Simulation summary

WC gives Hf2Ge [I4/mcm, No. 140] (uniaxial strain ∥ [110]: +3%) a density of states within about 0.2 eV of the Fermi level of 0.421 states/eV per atom and a uniaxial stress, positive in tension of 5.884 GPa.